First-principles data

Q: What does RPBE//rev-vdW-DF2 give for the reaction Ni(CH3N(CH3)CH2CHN(CH3)CH3)* → Ni* + CH3N(CH3)CH2CHN(CH3)CH3* on Ni-terminated δ-Ni2Si(100) (axes b < a < c)?
A: The barrier height from the adsorbed reactant to the transition state is 0.67 eV.

Task: estimate the RPBE//rev-vdW-DF2 result for the reaction CH2OH* → CH2* + OH* on Cu(111).
Answer: barrier height from the adsorbed reactant to the transition state 1.08 eV

Q: What does RPBE//rev-vdW-DF2 give for the reaction Rh(C2H4)2(Cp)* → Rh(C2H4)(Cp)* + C2H4* on Si-terminated MnP-type RhSi(011) (axes b < a < c) (remark: the reactant is unbound in this method, so this means little)?
A: The barrier height from the adsorbed reactant to the transition state is 0.55 eV.

Task: estimate the optB88-vdW//rev-vdW-DF2 result for the loss of one H atom from a ligand of adsorbed Mo(acac)2 yielding Mo(CH₃C(O)CC(CH₃)O)(acac)* and H* on Mo(110) (acac: acetylacetonate) (remark: the same calculation in rev-vdW-DF2 missed its lab check).
Answer: barrier height from the adsorbed reactant to the transition state 1.22 eV

Q: What does r2SCAN+rVV10//rev-vdW-DF2 give for AlClF* dissociation to AlCl* + F* on the CoAl(110) surface exposing both Al and Co (remark: the same calculation in rev-vdW-DF2 missed its lab check; the slab's lower magnetic state isn't used)?
A: The barrier height from the adsorbed reactant to the transition state is 0.71 eV.

Q: What does optB88-vdW//rev-vdW-DF2 give for the reaction SiHCl3* → SiCl3* + H* on Si-terminated CoSi2(111) (remark: the same calculation in rev-vdW-DF2 missed its lab check)?
A: The barrier height from the adsorbed reactant to the transition state is 0.70 eV and the energy of the activated complex relative to the reactant in the gas phase is 0.20 eV.

Q: What does rev-vdW-DF2 give for the reaction cyclo[CH(SiI)CHCHCHCH]* → cyclo[CH(Si)CHCHCHCH]* + I* on Co/Si-terminated CoSi(100) (remark: this method missed its lab check)?
A: The barrier height from the adsorbed reactant to the transition state is 0.82 eV.

Task: estimate the optB88-vdW//rev-vdW-DF2 result for the conversion of Ta(NH)Br* to Ta(HBr)N* on N-terminated ε-TaN(101̄1) (remark: the same calculation in rev-vdW-DF2 missed its lab check).
Answer: barrier height from the adsorbed reactant to the transition state 2.82 eV

Task: estimate the optB88-vdW//rev-vdW-DF2 result for the surface reaction Ru(cyclo[C(CHCH₃)CHCHCHCH])(ads) → Ru(ads) + cyclo[C(CHCH₃)CHCHCHCH](ads) on RuAl(100) (Al termination) (remark: the same calculation in rev-vdW-DF2 missed its lab check; DFT didn't follow the whole path; the saddle is mainly another motion than the bond's breaking).
Answer: barrier height from the adsorbed reactant to the transition state 1.05 eV

Task: estimate the RPBE//rev-vdW-DF2 result for Al(CH₃CH(CH₂)CH₃)3F* → Al(CH₃CH(CH₂)CH₃)2F* + CH₃CH(CH₂)CH₃* on the Al/Ir-terminated IrAl(110) surface (remark: a bond is so stretched that an adsorbate may be little more than its pieces; the barrier may be far too high, as the path may not begin at the reactant's lowest pose; the path may not begin at the reactant's pose).
Answer: barrier height from the adsorbed reactant to the transition state 0.76 eV

Q: What does optB88-vdW//rev-vdW-DF2 give for the dissociation of SiClI₃* into SiClI₂* and I* on the Si-terminated TiSi(210) surface (lattice parameters b < c < a) (remark: the same calculation in rev-vdW-DF2 missed its lab check; an adsorbate has partly split; it probably has a faster way to split)?
A: The barrier height from the adsorbed reactant to the transition state is 0.19 eV.

Q: What does r2SCAN+rVV10//rev-vdW-DF2 give for Si₂H₆* dissociation to 2 SiH₃* on Rh(111) pre-covered with 6.0 Cl atoms/nm² (simulation cell of 1.01 nm² in the surface plane) (remark: the same calculation in rev-vdW-DF2 missed its lab check on clean surfaces' barriers; it may split as it lands; the path may rise further; only an estimate, as no saddle converged; the slab's lower magnetic state isn't used; further bonds break past the saddle)?
A: The barrier height from the adsorbed reactant to the transition state is 0.01 eV.